Calculated properties

KSr2ScCl8 [P2/m] by r2SCAN+rVV10 shifted to the HSE06 gap -> static refractive index n(0) 1.66, high-frequency dielectric constant 2.76, refractive index at 589 nm 1.69, Δn (long-wavelength limit) 0.030, refractive-index anisotropy at 589 nm 0.032, Abbe no. 38